{"formula": "SnTiO4", "sg": "I41md", "case": "(110) slab, 7.1 Å film", "xc": "GGA-PBE", "mean distance to the nearest neighbour [Å]": 1.923, "distance between the film's outermost nuclei [Å]": 6.719, "shortest distance between two atoms [Å]": 1.823}
{"formula": "C54-TiSi2", "case": "(001) slab, 10.6 Å film", "xc": "GGA-PBEsol", "mean distance to the nearest neighbour [Å]": 2.518, "distance between the film's outermost nuclei [Å]": 8.543, "shortest distance between two atoms [Å]": 2.496}
{"formula": "hexagonal CdSe", "case": "(10-10) slab, 14.9 Å film", "xc": "GGA-PBEsol", "mean distance to the nearest neighbour [Å]": 2.602, "distance between the film's outermost nuclei [Å]": 12.95, "shortest distance between two atoms [Å]": 2.524}
{"formula": "AlBN2", "sg": "R3m", "case": "(11-20) surface, 5.7 Å film", "xc": "r2SCAN meta-GGA", "mean distance to the nearest neighbour [Å]": 1.547, "distance between the film's outermost nuclei [Å]": 4.688, "shortest distance between two atoms [Å]": 1.447}
{"formula": "fluorite-type PtAl2", "sg": "Fm-3m", "case": "(110) slab, 8.4 Å film", "xc": "GGA-PBE", "mean distance to the nearest neighbour [Å]": 2.522, "distance between the film's outermost nuclei [Å]": 6.141, "shortest distance between two atoms [Å]": 2.521}
{"formula": "Sc2In", "sg": "P63/mmc", "case": "(10-10) slab, 8.6 Å film", "xc": "GGA-PBEsol", "mean distance to the nearest neighbour [Å]": 2.921, "distance between the film's outermost nuclei [Å]": 7.233, "shortest distance between two atoms [Å]": 2.824}
{"formula": "MgCdZnO3", "sg": "P3m1", "case": "(11-20) slab, 4.7 Å film", "xc": "GGA-PBE", "mean distance to the nearest neighbour [Å]": 1.945, "distance between the film's outermost nuclei [Å]": 3.744, "shortest distance between two atoms [Å]": 1.817}
{"formula": "WMoSi4", "sg": "P4/mmm", "case": "(110) slab, 6.8 Å film", "xc": "r2SCAN meta-GGA", "mean distance to the nearest neighbour [Å]": 2.542, "distance between the film's outermost nuclei [Å]": 4.609, "shortest distance between two atoms [Å]": 2.512}